Computed values

[G0W0 from HSE06 with spin-orbit coupling] Ba2Ge (P4/nmm, #129): inversion energy by G0W0 (negative if inverted) = 0.19 eV, margin of the class by G0W0 = 0.19 eV